DFT results

We ran OFR2 on neutral interstitial Cu (Cu_{i}) in Mg4NiCu2 (No. 166) (28-atom cell, from the pure elements) (remark: doubtful: it includes the strain energy of another functional's geometry) and found that its formation energy E_f is -0.23 eV.